Calculations on the pre-reaction complex of the gas-phase reaction HfI4 + Si(OCH3)(OSiH3)3 → Hf(CH3O)I3 + SiI(OSiH3)3 (singlet; second reactant: a molecular model of a methoxy group; surface modeled: silica) with ωB97M-V//ωB97X-D3(BJ) (remark: not checked against measurements) yield a relative enthalpy ΔH at 298 K (isolated reactants taken as zero) of -104.4 kJ/mol. Calculations on the reactant complex (RC) for the ligand-exchange reaction TiF4 + Al(CH3)2Cl → TiClF3 + Al(CH3)2F in the gas phase (spin multiplicity 1) with PW6B95-D3(BJ)//ωB97X-D3(BJ) (remark: not checked against measurements) yield a relative enthalpy ΔH at 298 K (isolated reactants taken as zero) of -51.6 kJ/mol. Calculations on the reactant complex of the gas-phase abstraction Ru(chd)(CO)3 + NH2 → Ru(cyclo[CH2CHCHCHCHCH])(CO)3 + NH3 (doublet; chd: 1,3-cyclohexadiene) with PBE0-D3(BJ)//ωB97X-D3(BJ) (remark: not checked against measurements) yield a relative enthalpy ΔH at 298 K (isolated reactants taken as zero) of -5.4 kJ/mol. With ωB97M-V//ωB97X-D3(BJ), we obtain for an intermediate of the gas-phase ligand exchange Cu(iPr-amd) + AlCl3 → CuCl + Al(iPr-amd)Cl2 (singlet, with both the old and the new bonds; iPr-amd: N,N'-diisopropylacetamidinate) (remark: not checked against measurements) a relative enthalpy ΔH at 298 K (isolated reactants taken as zero) of -289.4 kJ/mol. Calculations on the reactant complex of the gas-phase abstraction Ir(EtCp)(cod) + OH → Ir(cyclo[CH2CH2CHCHCH2CHCHCH])(EtCp) + H2O (doublet; cod: 1,5-cyclooctadiene) with ωB97M-V//ωB97X-D3(BJ) (remark: not checked against measurements) yield a relative enthalpy ΔH at 298 K (isolated reactants taken as zero) of -55.8 kJ/mol. With r²SCAN-D4//ωB97X-D3(BJ), we obtain for the initial adduct of WCl5 with Si(NH2)4 in their gas-phase reaction to form W(NHSi(NH2)3)Cl4 and HCl (doublet; second reactant: a molecular model of an amino group; surface modeled: silicon nitride) (remark: not checked against measurements; strong spin-orbit coupling is left out) a relative enthalpy ΔH at 298 K (isolated reactants taken as zero) of -120.4 kJ/mol. Calculations on the product complex of the gas-phase silylation Cu(Me-amd) + SiH4 → Cu(SiH3) + HMe-amd (singlet; HMe-amd: N,N'-dimethylacetamidine, Me-amd: N,N'-dimethylacetamidinate) with r²SCAN-D4//ωB97X-D3(BJ) (remark: not checked against measurements) yield a relative enthalpy ΔH at 298 K (isolated reactants taken as zero) of -177.8 kJ/mol. With r²SCAN-D4//ωB97X-D3(BJ), we obtain for the reactant complex of the gas-phase ligand exchange MoF6 + AlH3 → MoHF5 + AlH2F (singlet) (remark: not checked against measurements) a relative enthalpy ΔH at 298 K (isolated reactants taken as zero) of -30.0 kJ/mol. With PW6B95-D3(BJ)//ωB97X-D3(BJ), we obtain for the product complex for the gas-phase abstraction reaction RhCl(PF3)2 + SiH3 → Rh(PF3)2 + SiH3Cl (multiplicity: doublet) (remark: not checked against measurements) a relative enthalpy ΔH at 298 K (isolated reactants taken as zero) of -181.4 kJ/mol. Calculations on an intermediate of the gas-phase ligand exchange In(CH3)3 + Al(C2H5)3 → In(C2H5)(CH3)2 + Al(C2H5)2(CH3) (singlet, with both the old and the new bonds) with PW6B95-D3(BJ)//ωB97X-D3(BJ) (remark: not checked against measurements) yield a relative enthalpy ΔH at 298 K (isolated reactants taken as zero) of -64.4 kJ/mol. With PW6B95-D3(BJ)//ωB97X-D3(BJ), we obtain for the product complex of the gas-phase ligand exchange Co(CH2CHCH2)(CO)3 + BH3 → CoH(CO)3 + BH2CH2CHCH2 (singlet) (remark: not checked against measurements) a relative enthalpy ΔH at 298 K (isolated reactants taken as zero) of -63.4 kJ/mol. With PBE0-D3(BJ)//ωB97X-D3(BJ), we obtain for the product complex of the gas-phase ligand exchange MoCl4 + Al(N(CH3)2)3 → Mo(N(CH3)2)Cl3 + Al(N(CH3)2)2Cl (triplet) (remark: not checked against measurements) a relative enthalpy ΔH at 298 K (isolated reactants taken as zero) of -224.6 kJ/mol. With r²SCAN-D4//ωB97X-D3(BJ), we obtain for the post-reaction complex of the ligand exchange RhCl(CO)2 + SiH2Cl2 → RhH(CO)2 + SiHCl3 in the gas phase (spin multiplicity 1) (remark: not checked against measurements) a relative enthalpy ΔH at 298 K (isolated reactants taken as zero) of -105.7 kJ/mol. Calculations on the post-reaction complex of the ligand exchange Nb(CH3O)5 + Al(CH3)3 → Nb(CH3O)4(CH3) + Al(CH3O)(CH3)2 in the gas phase (spin multiplicity 1) with ωB97M-V//ωB97X-D3(BJ) (remark: not checked against measurements) yield a relative enthalpy ΔH at 298 K (isolated reactants taken as zero) of -188.7 kJ/mol. Calculations on the reactant complex of the gas-phase abstraction Ru(C2H5)Cp(CO)2 + OH → Ru(CH3CH)Cp(CO)2 + H2O (doublet) with PBE0-D3(BJ)//ωB97X-D3(BJ) (remark: not checked against measurements) yield a relative enthalpy ΔH at 298 K (isolated reactants taken as zero) of -12.4 kJ/mol. Calculations on the entrance complex for the SiHCl2 + OH abstraction channel of the gas-phase O + SiH2Cl2 reaction (triplet multiplicity) with PBE0-D3(BJ)//ωB97X-D3(BJ) (remark: not checked against measurements) yield a relative enthalpy ΔH at 298 K (isolated reactants taken as zero) of -6.5 kJ/mol.